Simulation summary

Q: What does OFR2 give for Na2Li2PtO4 (space group No. 8) (remark: doubtful: it includes the strain energy of another functional's geometry)?
A: The excess enthalpy over a mechanical mixture of I4/m Li4PtO4 and I4/m Na4PtO4 is 47.15 meV per atom.